DFT results

Calculations on ordered In0.5Ga0.5P [R3m, rhombohedral] (in the unit cell of InGaAs2) with PBEsol yield a ⟨d_NN⟩ of 2.493 Å and an average P-site bond length (4 nearest neighbors) of 2.549 Å.

Calculations on ordered Hf0.5Zr0.5N [C2/m, monoclinic] (+3% uniaxial deformation along [100], cell otherwise fixed) with PBE yield a ⟨d_NN⟩ of 2.278 Å, a shortest center-to-vertex distance in the N coordination polyhedron of 2.264 Å and a longest N bond length in the first coordination shell of 2.347 Å.

With PBEsol, we obtain for Ag5CuSn2 [Pmm2, orthorhombic] (-4.5% uniaxial deformation along [100], cell otherwise fixed) a ⟨d_NN⟩ of 2.797 Å, a shortest center-to-vertex distance in the Cu coordination polyhedron of 2.777 Å and a longest Cu bond length in the first coordination shell of 2.964 Å.

With PBE, we obtain for HfTi4Nb2N7 [R3m, rhombohedral] (in the unit cell of HfTi4V2N7) a ⟨d_NN⟩ of 2.113 Å and an average Nb-site bond length (6 nearest neighbors) of 2.169 Å.